Q: What does HSE06 give for S on O's site in amorphous SrTiO3 (remark: this method missed its lab check; a learned potential made the glass)?
A: The standard deviation over sites of the vertical level above valence band (charge +1 to 0) is 0.39 eV, the standard deviation over sites of the vertical level above valence band (charge 0 to +1) is 0.23 eV and the standard deviation over sites of the vertical level above valence band (charge -1 to 0) is 0.18 eV.